Simulation summary

Formula; Space group; Case; Theory; Energy relative to the unstrained cell [meV/atom]; Uniaxial stress, positive in tension [GPa]
intermetallic FeCoPtNi; Pmmm, No. 47; -0.75% strain applied along the [010] axis; MACE-MPA-0 (machine-learned potential); 0.366; -1.255